Computed values

HISS run on HfPdZr2 in P4/mmm, No. 123 (remark: without LO-TO splitting) finished: maximum zone-center phonon frequency (no LO-TO splitting) = 176 1/cm
HSE12 run on FeO3Pb in Pm-3m, No. 221 (remark: without LO-TO splitting) finished: maximum zone-center phonon frequency (no LO-TO splitting) = 479 1/cm